Q: What does PBEsol on HSE06 geometries give for an aluminum vacancy paired with a nitrogen substitutional on oxygen in theta-aluminum(III) oxide (q = +1, S = 1/2, Al site (4 O neighbors, d_avg = 1.77 Å) and O site (3 Al neighbors, d_avg = 1.83 Å), point group ~C1)?
A: The N↑ − N↓ summed over all Al atoms is 0.04 electrons, the N↑ − N↓ summed over all N atoms is 0.68 electrons and the N↑ − N↓ summed over all O atoms is 0.28 electrons.

Task: estimate the HSE06 hybrid DFT result for an aluminum vacancy paired with a gallium substitutional on aluminum in wurtzite aluminium nitride [P63mc] (q = -2, S = 1/2, approximate Cs symmetry).
Answer: N↑ − N↓ summed over all Al atoms 0.00 electrons, N↑ − N↓ summed over all Ga atoms 0.00 electrons and N↑ − N↓ summed over all N atoms 1.00 electrons